Computed values

compound, functional, superconducting temperature at other mu star (0.10) [K], superconducting temperature at other mu star (0.16) [K]
NaCl-type scandium arsenide, r2SCAN, 0.00, 0.00